DFT results

Task: estimate the non-SCC DFTB (tight binding) result for stishovite (silicon(IV) oxide) (P42/mnm, no. 136).
Answer: relative energy E_rel (reference: P1 structure) 137.5 meV/atom